Computed values

optB88-vdW on rev-vdW-DF2 geometries predicts that an ordered monolayer of the thiol C11H24OS (R-SH → RS* + H*, R = 11-hydroxyundecyl, H* on a surface anion) on clean α-Al2O3(0001) surface (3.41 molecules per nm², 2 per cell) (remark: this kind of calculation missed its lab check; such changes were mostly too negative) has a change in work function on coating (the step in the vacuum level, with no band bending) of 1.08 eV.

r2SCAN-D4//ωB97X-D3(BJ) predicts that the reactant complex of the gas-phase reaction HfCp2Cl2 + SiH(OSiH3)3 → Hf(Si(OSiH3)3)Cp2Cl + HCl (singlet; second reactant: a molecular model of a hydride; surface modeled: silica) (remark: not checked against measurements) has an enthalpy at 298 K relative to the separated reactants of -23.3 kJ/mol.